[PET-OMAD-S (machine-learned potential)] SrMg2Zr3N6 (C2/m): Hill shear modulus = 108.7 GPa, isotropic Young's modulus in the Voigt–Reuss–Hill (VRH) scheme = 267.2 GPa, maximum phonon frequency at Γ (simulation cell) = 631.0 cm-1, E_mix (ref. SrZrN2 and MgZrN2, both R-3m) = 81.63 meV atom⁻¹, ν (Hill average) = 0.229, longitudinal sound velocity vl (polycrystalline) = 7.515 km/s
[AM05] In2CO (R-3m): cell volume per atom = 14.7 A^3/atom